Crystal; Space group; System; Method; Remark; Result; lab value
Ag2MgP2S6; C2/c; -; r²SCAN+rVV10; without LO-TO splitting; highest zone-center phonon 560 cm⁻¹; -
Sr3Mg2Cu2P4; P-3m1; -; DFT-r2SCAN; -; "vibrational free energy (50 K) 35 meV/atom; vibrational free energy (100 K) 32 meV/atom; vibrational free energy (200 K) 16 meV/atom; vibrational free energy (298 K) -11 meV/atom; vibrational free energy (600 K) -136 meV/atom; vibrational free energy (1000 K) -360 meV/atom"; -
PdSiS3; C2/m; absolute temperature 300 K; r²SCAN+rVV10; -; "median speed (heat carriers along the worst direction) 1.0 km/s; median lifetime (heat carriers along the worst direction) 26 ps"; -
Zn2GeAs4; Pnma; absolute temperature 600 K; DFT-r2SCAN; -; "frequency below which heat is carried (50%) 36 cm-1; frequency below which heat is carried (90%) 80 cm-1"; -
barium titanate (BaTiO3); C2221; -; DFT-HSE06; -; "electronic permittivity 4.76; refractive index 2.18; birefringence 0.098; reflectance below the gap 0.138; electronic polarisability 8.85 Å³ per formula unit"; BaTiO3 (P4mm): electronic permittivity 5.4, refractive index 2.365 (at 546 nm), size of the birefringence 0.064 (single crystal, at 600 nm)
Sr3NbO6; P21/c; -; DFT-r2SCAN; -; formation energy -2.91 eV per atom; -
magnesium hydroxyphosphate (Mg2(PO4)(OH)); Pnma; -; DFT-r2SCAN; -; isochoric specific heat at 298 K 0.877 J/(g K); -
Pr4O4Se3; Amm2; -; DFT-r2SCAN; -; "refractive indices for light polarised (along a) 3.334; refractive indices for light polarised (along b) 2.337; refractive indices for light polarised (along c) 2.218"; -
Mg2ZnBN3; P63/mmc; -; DFT-r2SCAN; -; "nearest neighbours (B–N) 1.34 Å; nearest neighbours (Zn–N) 1.99 Å; nearest neighbours (Mg–N) 2.10 Å"; -
PtSnSe4; P2/m; electrons; r²SCAN + spin-orbit coupling; The undoped crystal's own electrons and holes change the coefficient by 10 μV/K or more up to 10¹⁸ per cm³ at 600 K and up to 10¹⁹ at 900 K, and the second set's often at heavier doping and lower temperature too. Those values hang on the gap, and on giving electrons and holes the same relaxation time. r2SCAN usually makes a gap too narrow. HSE06 gives these bands a gap of 0.86 eV; "Seebeck coefficient at 600 K (doping 1e+18 per cm³) -332 μV/K; Seebeck coefficient at 600 K (doping 1e+19 per cm³) -497 μV/K; Seebeck coefficient at 600 K (doping 1e+20 per cm³) -310 μV/K; Seebeck coefficient at 600 K (doping 1e+21 per cm³) -128 μV/K"; -
MgSnTeO6; P321; electron carriers; HSE06 + spin-orbit coupling; -; "highest power factor over relaxation time (300 K) 2.4 ×10¹⁰ W/(m K² s); highest power factor over relaxation time (600 K) 6.6 ×10¹⁰ W/(m K² s); highest power factor over relaxation time (900 K) 12 ×10¹⁰ W/(m K² s)"; -
Zn2GaPN4; I-4; -; DFT-r2SCAN; -; "strongest infrared line 855 cm-1; strongest infrared line's intensity 2300 km/mol; total infrared intensity 7882 km/mol; highest polar longitudinal frequency 971 cm-1"; -